According to rev-vdW-DF2, the O penetration TS at NiAl(110) (Al/Ni-terminated) (adsorbed O at 5.7 nm⁻² (4/cell), least-bound atom only, rest left on the surface, connecting its best site in the top 2.15 Å with its best site 2.15–4.3 Å into the slab) has a largest displacement of a host atom (in the cell, from all its O atoms together) of 0.57 Å and a strain energy of the host lattice (in the cell, from all its O atoms together) of 1.97 eV.